low-density amorphous InGaZnO4 (4.75 g/cm³), 8 O atoms (those within 4 Å of the defect) at an O vacancy (charge +2; the missing O was bonded to 2 In and 1 Zn; nearest metals Zn at 2.4 Å, Zn at 2.8 Å, In at 2.9 Å, Ga at 3.9 Å and Zn at 4.0 Å) by r2SCAN (remark: not checked against measurements; a learned potential made the glass; includes a lasting rearrangement of the glass; without the cell's charged background, about 0.2 eV higher per unit of positive charge) → mean initial-state O 1s binding-energy shift (relative to the same atoms without the defect) 0.27 eV